DFT results

| Formula | Space group | System | Method | Remark | Result |
|---|---|---|---|---|---|
| Sc3AuIn2 | P4/mmm, No. 123 | - | r2SCAN | - | resistivity times mean free path, ρλ (along c) 11.63 10⁻¹⁶ Ω m² |
| LaPt2Zn3 | P6/mmm, No. 191 | in the SrPt2Zn3 lattice | PBEsol | - | resistivity times mean free path, ρλ (along c) 6.778 10⁻¹⁶ Ω m² |
| epsilon-Ti2N | P42/mnm, No. 136 | - | PBEsol | - | resistivity times mean free path, ρλ (along c) 7.423 10⁻¹⁶ Ω m² |
| Ta2AuAl | I4/mmm, No. 139 | - | SOGGA | - | resistivity times mean free path, ρλ (along c) 18.63 10⁻¹⁶ Ω m² |
| Ti3Mo2Ni | P4/mmm, No. 123 | - | r2SCAN | - | resistivity times mean free path, ρλ (along c) 13.05 10⁻¹⁶ Ω m² |
| AuNiSn | P4/nmm, No. 129 | in the CuNiSn lattice | r2SCAN | - | resistivity times mean free path, ρλ (along c) 8.430 10⁻¹⁶ Ω m² |
| In3P2As | P-3m1 | +1% uniaxial strain along [0001], other dimensions held | PBEsol | - | resistivity times mean free path, ρλ (along c) 10.71 10⁻¹⁶ Ω m²; energy relative to the unstrained cell 0.788 meV/atom; uniaxial stress, positive in tension 1.106 GPa |
| SrRh2Sn2 | I4/mmm, No. 139 | in the SrAg2Sn2 lattice | r2SCAN | - | resistivity times mean free path, ρλ (along c) 21.03 10⁻¹⁶ Ω m² |
| LaCa4Mg | P4/mmm, No. 123 | in the SrCa4Mg lattice | r2SCAN | - | resistivity times mean free path, ρλ (along c) 44.66 10⁻¹⁶ Ω m² |
| Hf3BN | R3m, No. 160 | - | PBEsol | - | resistivity times mean free path, ρλ (along c) 19.32 10⁻¹⁶ Ω m²; Poisson's ratio (Hill average) 0.329; longitudinal speed of sound in a polycrystal 4.367 km/s; transverse speed of sound in a polycrystal 2.203 km/s; elastic Debye temperature 299.8 K |
| Ca2YMg3 | P4/mmm, No. 123 | - | PBEsol | - | resistivity times mean free path, ρλ (along c) 16.07 10⁻¹⁶ Ω m²; Poisson's ratio (Hill average) 0.283 |
| WTaNb2C2 | P3m1 | - | r2SCAN | - | resistivity times mean free path, ρλ (along c) 13.67 10⁻¹⁶ Ω m² |
| Ba2Ag | I4/mcm, No. 140 | in the Ca2Ag lattice | r2SCAN | - | resistivity times mean free path, ρλ (along c) 16.84 10⁻¹⁶ Ω m² |
| SrAgPdSi2 | I-4m2 | - | r2SCAN | - | resistivity times mean free path, ρλ (along c) 9.803 10⁻¹⁶ Ω m² |
| BaAu2ZnGa | I-4m2 | - | r2SCAN | - | resistivity times mean free path, ρλ (along c) 34.89 10⁻¹⁶ Ω m² |
| BaLaAg2Sb2 | P-3m1, No. 164 | - | r2SCAN | doubtful | resistivity times mean free path, ρλ (along c) 244.7 10⁻¹⁶ Ω m² |